First-principles data

MnPt6Zn5 [Cmmm]
functional: HSE
remark: not the ground state
magnetic moment per atom: 0.38 Bohr magnetons per atom

trigonal In$_{2}$Ga$_{13}$Al$_{9}$N$_{15}$P$_{9}$ [P31m], dopants on nearby sites
functional: r²SCAN
remark: doubtful: the cells may differ in a second way, such as a distortion that only some of them made, so their differences needn't come from the stated change
defect pairing energy (negative when pairing is favourable): -0.084 eV